Relaxed structures from a DFT study of the gas-phase protolysis Mo(N(CH3)2)4 + HI → Mo(N(CH3)2)3I + HN(CH3)2

They can include metastable forms and fragments. Learned potentials proposed many of the starting structures.

A free molecule (6 C, 18 H, 1 I, 1 Mo and 3 N atoms, singlet), relaxed in ωB97X-D3(BJ):
29
pbc="F F F"
Mo -0.346 -0.032 -0.74
C -2.817 -0.18 0.808
H -3.516 -1.023 0.957
H -2.944 0.523 1.654
H -3.117 0.33 -0.122
N -1.447 -0.652 0.696
C -0.953 -1.253 1.922
H -1.544 -2.149 2.19
H 0.096 -1.561 1.798
H -1.008 -0.549 2.775
C 1.369 1.988 0.656
H 1.039 2.284 1.67
H 1.989 2.812 0.253
H 2.005 1.095 0.748
N 0.243 1.711 -0.217
C -0.67 2.836 -0.343
H -1.543 2.546 -0.95
H -1.027 3.191 0.642
H -0.184 3.686 -0.857
C 1.045 -2.622 -0.777
H 1.155 -3.116 -1.76
H 0.064 -2.894 -0.362
H 1.832 -3.012 -0.106
N 1.145 -1.174 -0.905
C 2.4 -0.746 -1.507
H 2.542 -1.207 -2.501
H 2.403 0.347 -1.629
H 3.258 -1.031 -0.871
I -1.469 -0.15 -3.121

A free molecule (6 C, 18 H, 1 I, 1 Mo and 3 N atoms, triplet), relaxed in ωB97X-D3(BJ):
29
pbc="F F F"
Mo -0.067 0.25 -0.706
C -1.968 -0.254 1.485
H -2.186 0.473 2.291
H -1.075 -0.824 1.782
H -2.819 -0.958 1.427
N -1.751 0.417 0.216
C -2.915 1.17 -0.224
H -2.715 1.666 -1.182
H -3.188 1.94 0.522
H -3.789 0.505 -0.358
C 2.741 1.046 -0.008
H 2.904 0.054 -0.453
H 3.234 1.797 -0.652
H 3.235 1.071 0.982
N 1.318 1.311 0.121
C 1.026 2.613 0.699
H -0.062 2.763 0.773
H 1.451 2.695 1.717
H 1.446 3.432 0.087
C 1.05 -2.161 0.519
H 1.969 -2.75 0.337
H 1.299 -1.373 1.247
H 0.306 -2.839 0.982
N 0.559 -1.579 -0.719
C 0.238 -2.593 -1.712
H 1.133 -3.201 -1.942
H -0.11 -2.125 -2.64
H -0.551 -3.28 -1.348
I -0.712 0.732 -3.243

The products' complex (8 C, 25 H, 1 I, 1 Mo and 4 N atoms, singlet), relaxed in ωB97X-D3(BJ):
39
pbc="F F F"
Mo -0.555 -0.204 -0.218
C 0.442 2.185 1.346
H 0.424 2.029 2.442
H 0.382 3.276 1.168
H 1.409 1.828 0.97
N -0.643 1.478 0.705
C -1.956 1.847 1.213
H -2.145 2.925 1.058
H -2.745 1.296 0.68
H -2.051 1.625 2.293
C 0.978 -2.726 -0.041
H 1.457 -3.045 0.904
H -0.062 -3.074 -0.042
H 1.511 -3.22 -0.874
N 1.032 -1.275 -0.189
C 2.396 -0.792 -0.189
H 3.004 -1.274 -0.979
H 2.421 0.294 -0.34
H 2.885 -1.014 0.779
C -0.888 -1.459 2.406
H 0.132 -1.045 2.423
H -0.823 -2.536 2.655
H -1.467 -0.972 3.216
N -1.505 -1.247 1.106
C -2.849 -1.795 1.082
H -3.314 -1.645 0.101
H -3.489 -1.319 1.852
H -2.837 -2.882 1.299
C 1.257 0.275 -3.042
H 0.718 -0.668 -3.198
H 1.351 0.8 -4.01
H 2.266 0.05 -2.674
N 0.538 1.088 -2.051
C 1.204 2.373 -1.826
H 1.421 2.895 -2.775
H 0.562 3.012 -1.207
H 2.158 2.22 -1.299
I -2.245 -0.589 -2.289
H -0.375 1.284 -2.454

The products' complex (8 C, 25 H, 1 I, 1 Mo and 4 N atoms, singlet), relaxed in ωB97X-D3(BJ):
39
pbc="F F F"
Mo 0.128 0.135 0.422
C -0.128 -1.231 -2.341
H 0.942 -0.994 -2.398
H -0.62 -0.796 -3.234
H -0.225 -2.332 -2.43
N -0.71 -0.745 -1.108
C -2.089 -1.196 -0.997
H -2.698 -0.869 -1.863
H -2.15 -2.301 -0.951
H -2.548 -0.794 -0.083
C 2.959 0.008 -0.688
H 3.892 0.438 -1.086
H 2.645 -0.819 -1.339
H 3.149 -0.376 0.326
N 1.895 1.022 -0.602
C 1.657 1.741 -1.862
H 0.928 2.543 -1.68
H 1.247 1.061 -2.618
H 2.589 2.187 -2.248
C -0.229 -1.452 2.981
H 0.689 -1.602 3.579
H -0.688 -0.513 3.31
H -0.929 -2.283 3.193
N 0.069 -1.404 1.565
C 0.537 -2.682 1.052
H -0.229 -3.469 1.184
H 0.769 -2.617 -0.021
H 1.452 -3.009 1.581
C -1.66 2.105 1.827
H -2.763 2.041 1.876
H -1.37 3.169 1.889
H -1.231 1.591 2.693
N -1.186 1.506 0.59
C -1.857 2.092 -0.567
H -2.953 1.962 -0.493
H -1.515 1.621 -1.496
H -1.655 3.178 -0.623
I 1.686 1.39 2.553
H 2.201 1.693 0.108
